We ran r2SCAN on substitutional germanium (Ge_Hf) near the interface in an amorphous HfO2-on-SiO2 stack, both layers amorphous (at a depth of 0.1 Å in amorphous HfO2 from interface 2, 7-fold coordinated by O) (remark: one site in one model; a metastable level in HSE06; includes a wider rearrangement of the stack; not converged with the cell's size; the same calculation in HSE06 missed its lab check) and found that its transition level above valence band of amorphous HfO2 (-1/-2) is 1.85 eV.